{"compound": "W2TaC2", "space_group": "R-3m", "method": "r2SCAN+rVV10", "density of states within about 0.2 eV of the Fermi level [states/eV per atom]": 0.358}
{"compound": "CrN", "space_group": "P6_3/mmc", "system": "-3% uniaxial strain along [1-100], other dimensions held", "method": "DFT-LDA", "density of states within about 0.2 eV of the Fermi level [states/eV per atom]": 0.662}
{"compound": "Cu3RuNi", "space_group": "Imm2", "system": "+2.25% shear strain between [010] and [100]", "method": "HISS", "density of states within about 0.2 eV of the Fermi level [states/eV per atom]": 0.452, "energy relative to the unstrained cell [meV/atom]": 2.008, "shear stress [GPa]": 2.473}
{"compound": "Al6NbTi", "space_group": "C2/m", "method": "revTPSS", "density of states within about 0.2 eV of the Fermi level [states/eV per atom]": 0.333}